capacitor at V = 0 (film: wurtzite Zn₀.₆₇Mg₀.₃₃O (0001), both electrodes: CoSi₂ (111) with Si termination), 8 cation planes thick, ordered alloy with zigzag chains of the rarer cation, fluorite-type CoSi2 strained to fit the film, single domain, planes counted from the interface that the polarization points away from by r²SCAN+rVV10 (remark: not checked against measurements; an electrode reconstructed; an interface reacted) → cation–anion polar displacement along the film normal in cation plane 7 0.61 angstrom, cation–anion polar displacement along the film normal in cation plane 8 0.67 angstrom
shorted MIM capacitor with a wurtzite Al₀.₆₇Sc₀.₃₃N(0001) dielectric and Pt(111) electrodes, 8 cation planes thick, ordered alloy with zigzag chains of the rarer cation, fcc Pt strained to fit the film, abrupt single-domain model, with Ti in place of the metal of the electrode's first plane at its top interface, polarized toward the top interface, planes counted from the interface that the polarization points away from by r²SCAN+rVV10 (remark: not checked against measurements; an electrode reconstructed) → cation–anion polar displacement along the film normal in cation plane 7 0.46 angstrom, cation–anion polar displacement along the film normal in cation plane 8 0.47 angstrom